First-principles data

According to PBEsol+DMFT, Fe2InO (I41/amd) (remark: not the ground state) has a largest long-lived d-shell local moment in the paramagnetic state of 2.230 μB and a max. instantaneous d moment of 2.561 μB.

According to PBEsol+DMFT, alpha-Sr2VO4 has a largest long-lived d-shell local moment in the paramagnetic state of 0.688 μB, a max. instantaneous d moment of 1.577 μB and a QP mass enhancement of 2.135.